Crystal & Space group & System & Functional & Surface formation energy [J/m²] \\
\hline
monoclinic Sc5Se6 & C2/m, No. 12 & (10-1) face & r²SCAN+rVV10 & 0.65 \\
orthorhombic Co3GaMn2 & Cmmm, No. 65 & (001) face & DFT-r2SCAN & 2.04 \\
Sc4Pd2In5 & P2/m & (100) surface & DFT-r2SCAN & 1.09 \\
cubic BH4Tl & F-43m, No. 216 & (210) face & DFT-r2SCAN & 0.09 \\